First-principles data

Calculations on Ag2Mg2TeO6 [C2/m] with r²SCAN+rVV10 yield a computed bandgap of 1.6 eV.
With r²SCAN, intrinsic part, bands filled at 300 K, we obtain for Al3YC3 [P63/mmc, no. 194] a r²SCAN intrinsic SHC for a spin current polarized along its flow direction of 0 ħ/e S/cm and an intrinsic spin Hall conductivity calculated with r²SCAN of 0 ħ/e S/cm.